First-principles data

* 1L-arsenene/1L-MoS2: HSE06 with r²SCAN's spin-orbit shift computed E_g(MoS2) 2.07 eV, computed E_g(arsenene) 2.12 eV
* AlGaAs2(001) [zincblende (100)]/TlCl(110) interface, fit 3: r²SCAN+rVV10 with HSE06 band edges hole barrier from AlGaAs2 into TlCl 1.73 eV, electron barrier from TlCl into AlGaAs2 1.21 eV
* film of ScPt3(100) on Th3N4(0001): r²SCAN+rVV10 d_min (film–substrate) 2.06 angstrom, potential step due to the interface dipole 1.14 eV
* film of Ir(110) on Ag2SO4(111): r²SCAN+rVV10 d_min (film–substrate) 2.21 angstrom, potential step due to the interface dipole 0.237 eV
* R-3m AgScO2(0001) on P63/mmc WS2(0001): r²SCAN+rVV10 with HSE06 band edges hole barrier from AgScO2 into WS2 0.590 eV, electron barrier from WS2 into AgScO2 2.61 eV
* Fm-3m Ag(111) on P63/mmc WB2(0001), fit 2: r²SCAN+rVV10 work per unit area to separate the interface into two free surfaces 3.56 J m-2, d_min (film–substrate) 2.89 angstrom, contact potential across the interface -0.563 eV
* Al(110)/CuCrO2(11-20) interface, fit 3: r²SCAN+rVV10 with HSE06 band edges (remark: this method failed a lab check: a barrier's change between two metals on one substrate) n-type SBH 1.35 eV, p-type SBH 1.91 eV
* W(110) on Ta2O5(100) (B-type pentoxide structure): r²SCAN+rVV10 with HSE06 band edges n-type SBH 1.24 eV [expt.: W on Ta2O5: Schottky barrier for electrons = 1.32 eV (assuming tunnelling mass 0.5 m0; PECVD film, thin WO2.9 layer at interface, Fowler-Nordheim tunnelling)]